Calculated properties

Crystal  Symmetry  System  Theory  F–Ge interatomic distance (2 closest Ge neighbours) [Å]  F–Ge stretching force constant for the 2 nearest Ge neighbors [eV/Å²]  Distance between F and its 3rd closest Ge neighbor [Å]  Spring constant for stretching between fluorine and the 3rd closest germanium atom [eV/Å²]  d(F–O) to the closest O atom [Å]  k_stretch(F–O) for the nearest O [eV/Å²]
rutile GeO2  P42/mnm  F on O's site, charge +1  HSE06  2.01  0.9  2.07  -1.2  2.40  6.0